Simulation summary

orthorhombic YLu2N3 (No. 71), (010) face, film 7.2 angstroms in thickness by DFT (PBE) => mean distance to the nearest neighbour 2.334 Å, distance between the film's outermost nuclei 4.759 Å, shortest distance between two atoms 2.319 Å
orthorhombic PdNiSi2 (No. 31), (100) face, film 8.5 angstroms in thickness by DFT (PBEsol) => mean distance to the nearest neighbour 2.295 Å, distance between the film's outermost nuclei 6.694 Å, shortest distance between two atoms 2.211 Å
monoclinic NbTe2 (No. 12), (010) face, film 5.4 angstroms in thickness by DFT (PBEsol) => mean distance to the nearest neighbour 2.677 Å, distance between the film's outermost nuclei 4.156 Å, shortest distance between two atoms 2.564 Å
trigonal AlGaNAs (No. 156), (11-20) face, film 5.4 angstroms in thickness by DFT (PBE) => mean distance to the nearest neighbour 2.015 Å, distance between the film's outermost nuclei 4.572 Å, shortest distance between two atoms 1.815 Å
tetragonal NbAs (No. 109), (100) face, film 3.4 angstroms in thickness by DFT (PBEsol) => mean distance to the nearest neighbour 2.503 Å, shortest distance between two atoms 2.464 Å
trigonal Sn2GeSeTe2 (No. 156), (11-20) face, film 6.4 angstroms in thickness by r2SCAN meta-GGA => mean distance to the nearest neighbour 2.712 Å, distance between the film's outermost nuclei 4.344 Å, shortest distance between two atoms 2.528 Å
tetragonal Al3Zr, (100) face, film 10.0 angstroms in thickness by DFT (PBE) => mean distance to the nearest neighbour 2.836 Å, distance between the film's outermost nuclei 8.390 Å, shortest distance between two atoms 2.798 Å
orthorhombic FeB4 (No. 58), (010) face, film 10.6 angstroms in thickness by DFT (PBE) (remark: doubtful) => mean distance to the nearest neighbour 1.746 Å, distance between the film's outermost nuclei 9.985 Å, shortest distance between two atoms 1.626 Å
CuAu3, (111) thin film, roughly 9 Å in thickness, outermost Au sites occupied by Hg by DFT (PBEsol) => mean distance to the nearest neighbour 2.724 Å, height between the outermost atoms 7.678 Å, distance from a replaced site to the nearest atom of the rest of the film 2.855 Å
trigonal ordered CdS0.5Se0.5 (No. 156), (11-20) face, film 4.3 angstroms in thickness by DFT (PBE) => mean distance to the nearest neighbour 2.508 Å, distance between the film's outermost nuclei 2.724 Å, shortest distance between two atoms 2.474 Å
orthorhombic BaCl2 (Pnma), (001) surface, 4.7 Å film by r2SCAN meta-GGA => mean distance to the nearest neighbour 3.042 Å, distance between the film's outermost nuclei 3.101 Å, shortest distance between two atoms 3.034 Å
scheelite WSrO4, (001) face, film 11.8 angstroms in thickness by r2SCAN meta-GGA => mean distance to the nearest neighbour 1.922 Å, distance between the film's outermost nuclei 10.80 Å, shortest distance between two atoms 1.774 Å
InGaS2 (P63mc), sheet, 3 layers by r2SCAN+D3(BJ) => mean distance to the nearest neighbour 2.429 Å, height between the outermost atoms 20.93 Å, mean spacing of the layers 8.019 Å
cinnabar-type HgSe (No. 152), (10-10) face, film 9.8 angstroms in thickness by DFT (PBEsol) => mean distance to the nearest neighbour 2.519 Å, distance between the film's outermost nuclei 8.827 Å, shortest distance between two atoms 2.498 Å
monoclinic AlAgCl4 (No. 12), freestanding sheet, 1L nanosheet by PBE+D3(BJ) => mean distance to the nearest neighbour 2.392 Å, height between the outermost atoms 2.736 Å, lattice constant a 3.510 Å, lattice constant b 6.843 Å
ordered W0.5Mo0.5TeSe, freestanding sheet by DFT (PBEsol) => mean distance to the nearest neighbour 2.598 Å, height between the outermost atoms 3.725 Å, lattice constant a 3.286 Å, lattice constant b 6.223 Å, mean distance from Te to its 3 nearest neighbours 2.810 Å, mean distance from Se to its 3 nearest neighbours 2.503 Å
tetragonal CaSrPBr (No. 123), (110) face, film 9.2 angstroms in thickness by DFT (PBEsol) => mean distance to the nearest neighbour 2.922 Å, distance between the film's outermost nuclei 6.244 Å, shortest distance between two atoms 2.917 Å
GeP (C2/m), sheet, 2 layers by PBE+D3(BJ) => mean distance to the nearest neighbour 2.360 Å, height between the outermost atoms 10.96 Å, mean spacing of the layers 6.030 Å
4H-SnS2 (P63mc), sheet, 3 layers by PBE+D3(BJ) => mean distance to the nearest neighbour 2.582 Å, height between the outermost atoms 14.66 Å, mean spacing of the layers 5.846 Å
B1 ZnO, (110) face, film 10.6 angstroms in thickness by DFT (PBEsol) => mean distance to the nearest neighbour 2.072 Å, distance between the film's outermost nuclei 8.952 Å, shortest distance between two atoms 2.030 Å
Y3Ru (Pnma), (010) surface, 9.1 Å film by DFT (PBEsol) => mean distance to the nearest neighbour 2.750 Å, distance between the film's outermost nuclei 7.729 Å, shortest distance between two atoms 2.700 Å
SrPbCl4, (11-20) film, about 8 Å thick ({110} on the underlying cubic axes), with Ge for the outermost Pb by DFT (PBE) => mean distance to the nearest neighbour 2.860 Å, height between the outermost atoms 4.859 Å, distance from a replaced site to the nearest atom of the rest of the film 2.593 Å
orthorhombic Cs2Te (No. 62), (001) face, film 11.4 angstroms in thickness by DFT (PBEsol) => mean distance to the nearest neighbour 3.648 Å, distance between the film's outermost nuclei 9.470 Å, shortest distance between two atoms 3.589 Å
monoclinic ordered Co2Hf0.5Zr0.5Si2 (No. 12), (010) face, film 5.5 angstroms in thickness by r2SCAN meta-GGA => mean distance to the nearest neighbour 2.314 Å, distance between the film's outermost nuclei 4.011 Å, shortest distance between two atoms 2.158 Å